Calculated properties

rhombohedral AgScO₂ (011̄2)/tetragonal SnO₂ (110) was studied in r2SCAN+rVV10 with HSE06 band edges, where its valence band offset of AgScO₂ with respect to SnO₂ equals 0.958 eV and its conduction band offset of AgScO₂ with respect to SnO₂ equals 1.63 eV.
cubic VN (100) on top of orthorhombic YAlO₃ (100) was studied in r2SCAN+rVV10, where its shortest interfacial contact distance equals 2.00 Å and its interfacial dipole shift equals 0.181 eV.